Calculated properties

Within PBEsol, Li3 Lu2 S6 Sc1 in No. 162 is found to have a calculated smallest valence-to-conduction band gap at the same k-point of 2.299 eV.
Au1 Mg4 Rh1 in No. 123 was studied in HSE12s (remark: without LO-TO splitting), where its maximum zone-center phonon frequency (no LO-TO splitting) equals 347 cm-1.
Within MS-PBEl, Cu (+2% strain applied along the [110] axis) is found to have a D(E) averaged from about 0.2 eV below to about 0.2 eV above EF of 0.297 states/eV per atom, a mean magnitude of the group velocity on the Fermi surface of 10.96 10⁵ m/s, a strain energy of 1.437 meV/atom and a σ (uniaxial, tension positive) of 2.478 GPa.
Within PBEsol, Lu1 Sb1 Te1 in No. 139 is found to have a ρ of 8.958 g/cm³, a mean nearest-neighbor separation of 3.040 Å, a unit-cell parameter a of 4.169 Å, a unit-cell parameter c of 18.10 Å and a mean distance d_avg of the 5 nearest atoms from the Te site of 3.089 Å.